Calculated properties

GGA-PBE predicts that a neutral H interstitial in SnGe4SiN8 (space group Pm) (28-atom cell, chemical potentials of the pure elements) has a formation energy E_f of 0.98 eV.
GGA-PBE predicts that LaScAl2O6 (space group Imm2) has a ΔHf of -3.18 eV atom⁻¹.